{"formula": "GeSi3Sn4", "sg": "Pmm2", "xc": "r2SCAN", "a [Å]": 4.238, "unit-cell parameter b [Å]": 4.272, "c [Å]": 12.13, "theoretical density [g cm⁻³]": 4.776, "mean nearest-neighbour distance [Å]": 2.571}
{"formula": "Ag2GdS3Tl", "sg": "Pnma", "xc": "PBE+U", "a [Å]": 14.01, "unit-cell parameter b [Å]": 4.133, "c [Å]": 11.38}